hydroxylated (111) surface of bixbyite-type In2O3, bearing 3.4 bridging OH groups per square nanometre, reaction O-H* + WF6 → O-WF5* + HF (first ligand exchange), 1.78 nm² cell by transition-state theory on HSE06-D3(BJ)//r²SCAN+rVV10 (remark: r2SCAN+rVV10 missed its lab check on barriers; other bonds change too; the products lie above the transition state) => log10 of the rate constant of crossing the barrier in s⁻¹ (from the adsorbed state, 100 °C) 3.7, log10 of the rate constant of crossing the barrier in s⁻¹ (from the adsorbed state, 200 °C) 5.7, log10 of the rate constant of crossing the barrier in s⁻¹ (from the adsorbed state, 300 °C) 6.9, log10 of the rate constant of crossing the barrier in s⁻¹ (from the adsorbed state, 400 °C) 7.8